N in place of one Mo atom 0.7 Å below the stepped Mo(321) surface, N relaxes off the site by RPBE on rescaled rev-vdW-DF2 geometries (remark: the same calculation in rev-vdW-DF2 missed its lab check on pure metals; metastable, as the impurity lies lower away from the site) → substitution energy of N for Mo (N referenced to gas-phase NH₃ minus 3/2 H₂, Mo to solid Mo) 0.79 eV, segregation energy relative to the equivalent site 4.0 Å below the surface (negative if this site is favored) -1.92 eV